Mg$_4$La$_2$PdPt [#38]
functional: r²SCAN
D$_{calc}$: 5.946 g/cc
mean NN distance: 2.842 Å
a: 8.324 Å
b-axis length: 4.336 Å
c-axis lattice parameter: 10.47 Å
avg. distance from Pd to its 9 NNs: 2.908 Å

TlHF$_2$, slab cut parallel to the (100) plane, film thickness ~9 Å, plane indexed on the ordered lattice
functional: MVS
EA: 3.0 eV

Ni$_6$Au$_2$Sn$_4$BiSb [#1]
functional: PET-OMat-S (machine-learned potential)
B$_0$: 102 GPa

Li$_2$Cu$_2$TiS$_4$ [#121]
functional: LDA
electron effective mass m*: 1.47 m_e

LaAu$_2$ZnAl [#119], (100) face, 6.3 Å slab
functional: HSE06
density of states within about 0.2 eV of the Fermi energy: 0.536 states/eV per atom

SrCa$_7$N$_4$H$_4$ [#160]
functional: DSH
calculated energy gap: 2.9 eV

Hf$_2$S [#194]
functional: HISS
density of states within about 0.4 eV of the Fermi energy: 0.315 states/eV per atom

ZrPtNi$_4$ [#216]
functional: EAM (force field)
polycrystalline longitudinal elastic wave velocity v$_l$: 4.995 km/s
transverse wave speed c$_T$ in a polycrystalline solid: 2.481 km/s
Debye temperature (elastic): 355.5 K

BaAlSnH, slab cut parallel to the (11-20) plane, thickness ≈ 11 Å, indices referred to the ordered cell, Cl substituted for the outermost H
functional: HISS
EA: 3.5 eV

PtNi$_6$ [#148]
functional: PET-OMat-S (machine-learned potential)
heat of formation: 0.0 eV atom⁻¹

Mn$_4$FeNi$_{15}$ [#123], substitutional Co on the Ni site (Co$_\text{Ni}$) (site 4 of 6), 3.33% Co-doped
functional: PBEsol
density of states within about 0.4 eV of the Fermi energy: 1.054 states/eV per atom
spin polarization around the Fermi energy: 8.24 %
maximum spin magnetic moment on a single atom: 3.112 μ_B

Rb$_2$ThSnS$_4$ [#10], substitutional Cs on the Rb site (Cs$_\text{Rb}$) (site 2 of 2), 1/8 substitution
functional: PET-OMat-S (machine-learned potential)
energy of substitution: 0.0 eV